First-principles data

H-covered Ru(0001) (θ = 1 ML, fcc sites), intact adsorbed InMe3, adsorbate coverage of 0.99 per nm² by r²SCAN on r²SCAN+rVV10 geometries => WF after adsorption 5.03 eV